PBEsol gives InSb in Cmcm (at 2 GPa) a R(589 nm) of 78.39 %, a refractive index n (λ = 589 nm) of 2.839, an extinction coefficient k at 589 nm of 6.148, a refractive index n (λ = 193 nm) of 0.506 and an extinction coefficient k at 193 nm of 2.255. When InSb (F-43m) at ambient pressure is measured, the refractive index is 3.96 (298 K).

r²SCAN gives ordered Si0.125Ge0.875 in P-4m2 (uniaxial strain ε = +1.5% along [001]) a ⟨ε_⊥⟩ of -0.391 %.

r²SCAN gives KCdCoF6 in Imma a net magnetization of 0.00 μ_B/atom.

r2SCAN+D3(BJ) predicts that C8H12O4 in P-1 (remark: doubtful) has an electron band mass of 4.47 mₑ.

r²SCAN predicts that Ba2WInO6 in Fm-3m (on the lattice of Ba2WAlO6) has an avg. NN distance r_NN of 2.107 Å and a ⟨d⟩ from the In site to its 6 NNs of 2.049 Å.

optB88-vdW predicts that rock salt mercury selenide in Fm-3m (under 6 GPa pressure) has a DOS near E_F (about ±0.2 eV) of 0.509 states/eV per atom and a Fermi velocity averaged over the Fermi surface of 6.995 10⁵ m/s.

r²SCAN gives Zn2SbTi3O8 in R-3m (in the unit cell of Zn2SbNi3O8) a DOS near E_F (about ±0.4 eV) of 0.410 states/eV per atom, an arithmetic mean of the Voigt and Reuss shear moduli of 43.47 GPa, a VRH Young's modulus of 123.0 GPa, an elastic constant C11 of 274.5 GPa, an elastic constant C12 of 185.5 GPa and an elastic constant C13 of 233.3 GPa.

r²SCAN predicts that Ag5Cu2Au in Pm has a DOS near E_F (about ±0.4 eV) of 0.258 states/eV per atom and a total energy with respect to the Pmm2-ordered phase of 18.66 meV per atom.

PBEsol gives 2H-YCuO2 ((10-10) in-plane biaxial strain of -2.4%) an electron band mass of 0.68 mₑ.

HSE06 predicts that Fe5Ni6Ge in C2/m (remark: doubtful: it includes the strain energy of another functional's geometry) has a formation energy of -0.22 eV atom⁻¹.

HSE06+D3 gives C12H6N2O2S in P21/c (under 2 GPa pressure) a longest H–X distance (X = first-shell neighbor) of 1.082 Å and a ΔV/V_0 of -11.30 %.

optB88-vdW gives LiTaTe2 in P63/mmc (remark: without LO-TO splitting) a highest-frequency Γ mode without LO–TO splitting of 349 cm^-1.